First-principles data

Calculations on a pair made of Si-site vanadium and C-site Cl in 4H-SiC (most favourable atomic arrangement for each defect charge) with r2SCAN (remark: not checked against measurements) yield a lowest diagonal component of the elastic dipole tensor in its principal axes, for charge state +2 and a Fermi level at the valence band edge (positive if it swells the crystal) of 4.5 eV, an intermediate principal component of the defect elastic dipole in charge state +2, Fermi energy at the valence-band maximum, positive for a defect that expands the host of 27.1 eV and a largest eigenvalue of the defect force-dipole tensor at charge +2, with the Fermi level at the valence band edge (positive when the defect expands the lattice) of 27.1 eV.

With r2SCAN, we obtain for Al_Sn–Al_Sn in cassiterite (SnO2) (most favourable atomic arrangement for each defect charge) (remark: the pair may not be bound; not checked against measurements) a lowest diagonal component of the elastic dipole tensor in its principal axes, for charge state -2 and a Fermi level at the valence band edge (positive if it swells the crystal) of -26.3 eV, an intermediate principal component of the defect elastic dipole in charge state -2, Fermi energy at the valence-band maximum, positive for a defect that expands the host of -16.9 eV and a largest eigenvalue of the defect force-dipole tensor at charge -2, with the Fermi level at the valence band edge (positive when the defect expands the lattice) of -15.9 eV.

With DD-r2SCAN, we obtain for Ti_Mg–Ga_Mg in periclase (MgO) (most favourable atomic arrangement for each defect charge) (remark: the pair may not be bound; the supercell may bias an open shell's anisotropy; not checked against measurements) a lowest diagonal component of the elastic dipole tensor in its principal axes, for charge state +2 and a Fermi level at the valence band edge (positive if it swells the crystal) of 1.9 eV, an intermediate principal component of the defect elastic dipole in charge state +2, Fermi energy at the valence-band maximum, positive for a defect that expands the host of 3.9 eV and a largest eigenvalue of the defect force-dipole tensor at charge +2, with the Fermi level at the valence band edge (positive when the defect expands the lattice) of 4.5 eV.

With HSE06, we obtain for O_i–Sn_Si in α-quartz SiO2 (most favourable atomic arrangement for each defect charge) (remark: the supercell may bias an open shell's anisotropy; not checked against measurements) a lowest diagonal component of the elastic dipole tensor in its principal axes, for charge state +2 and a Fermi level at the valence band edge (positive if it swells the crystal) of -1.2 eV, an intermediate principal component of the defect elastic dipole in charge state +2, Fermi energy at the valence-band maximum, positive for a defect that expands the host of 5.0 eV and a largest eigenvalue of the defect force-dipole tensor at charge +2, with the Fermi level at the valence band edge (positive when the defect expands the lattice) of 8.0 eV.

Calculations on Lu on Hf's site next to interstitial Cu in monoclinic HfO2 in P21/c (in its lowest form at each charge) with HSE06 (remark: the supercell may bias an open shell's anisotropy; not checked against measurements) yield a lowest diagonal component of the elastic dipole tensor in its principal axes, for charge state +1 and a Fermi level at the valence band edge (positive if it swells the crystal) of 7.8 eV, an intermediate principal component of the defect elastic dipole in charge state +1, Fermi energy at the valence-band maximum, positive for a defect that expands the host of 14.0 eV and a largest eigenvalue of the defect force-dipole tensor at charge +1, with the Fermi level at the valence band edge (positive when the defect expands the lattice) of 21.4 eV.

With r2SCAN, we obtain for Mg_Ga–Ga_As in ZB GaAs (most favourable atomic arrangement for each defect charge) a lowest diagonal component of the elastic dipole tensor in its principal axes, for charge state -1 and a Fermi level at the valence band edge (positive if it swells the crystal) of -2.6 eV, an intermediate principal component of the defect elastic dipole in charge state -1, Fermi energy at the valence-band maximum, positive for a defect that expands the host of 8.5 eV and a largest eigenvalue of the defect force-dipole tensor at charge -1, with the Fermi level at the valence band edge (positive when the defect expands the lattice) of 8.5 eV.

Calculations on P_Si–P_Si in zircon-type HfSiO4 (most favourable atomic arrangement for each defect charge) with HSE06 (remark: not checked against measurements) yield a lowest eigenvalue of the elastic dipole tensor in charge state 0 (positive for lattice expansion) of 3.0 eV, a P2 (q = 0), elastic dipole tensor eigenvalue with P1 ≤ P2 ≤ P3 (positive for expansion) of 3.3 eV and an elastic dipole tensor, max. principal value (q = 0, > 0 for expansion) of 7.3 eV.

Calculations on Ti_Zr–Sr_Zr in m-ZrO2 (most favourable atomic arrangement for each defect charge) with r2SCAN (remark: not checked against measurements) yield a lowest diagonal component of the elastic dipole tensor in its principal axes, for charge state -2 and a Fermi level at the valence band edge (positive if it swells the crystal) of 5.4 eV, an intermediate principal component of the defect elastic dipole in charge state -2, Fermi energy at the valence-band maximum, positive for a defect that expands the host of 9.9 eV and a largest eigenvalue of the defect force-dipole tensor at charge -2, with the Fermi level at the valence band edge (positive when the defect expands the lattice) of 23.4 eV.